Compound, Space group, Case, Functional, Remark, E_form [eV]
La2Se3 (dilanthanum triselenide), "P2_1/m, monoclinic", "neutral missing Se atom (6-fold site), 30-atom cell, Se-rich", GGA-PBEsol, doubtful: a label or description may not fit the structure that was computed, 2.61
KMgAgSe2, "Cmme, orthorhombic", "neutral antisite K on the Ag sublattice, 30-atom cell, from the pure elements", PET-MAD-S 1.6 (machine-learned potential), -, -1.29